r2SCAN+rVV10 run on 3-atom Pd nanocluster on the hydroxylated α-Al2O3(0001) surface carrying 15.3 bridging OH per nm², lowest flat-lying form (remark: the flat form isn't level) finished: r_min(Pd-Pd) within the cluster = 2.50 Å, nearest-neighbor distance to a surface O atom = 2.12 Å, cluster net charge from Bader analysis = -0.03 e, net spin magnetization of the cluster by Hirshfeld partitioning = 1.9 Bohr magnetons, energy to detach the cluster from the support with its shape held frozen (positive if bound) = 1.78 eV
r2SCAN+rVV10 run on Pd_3/AlN(10-10) (clean surface), lowest flat-lying form finished: r_min(Pd-Pd) within the cluster = 2.58 Å, nearest-neighbor distance to a surface N atom = 2.13 Å, cluster net charge from Bader analysis = -0.67 e, net spin magnetization of the cluster by Hirshfeld partitioning = 1.6 Bohr magnetons, energy to detach the cluster from the support with its shape held frozen (positive if bound) = 6.18 eV